At the PBEsol ΔSCF on r²SCAN+rVV10 geometries level, a surface Ga atom (bonded to 5 O; 1.7 Å below the adsorbate-free surface's top heavy atom) beside reacted ZnEt2 (split into C2H5Zn (on Ga and O) and C2H5 (on Ga)) on bare β-Ga$_{2}$O$_{3}$ (010) surface (surface concentration Γ = 0.73 nm⁻²) (remark: its lab check passed, but had no case like this; the surface is metastable, as it has a lower form; its calibration, in a metal, may not carry over; other products may be lower) shows a core-level Ga 2p3/2 binding energy (from the vacuum level of the adsorbate-free surface, calibrated to one measured line) of 1123.30 eV.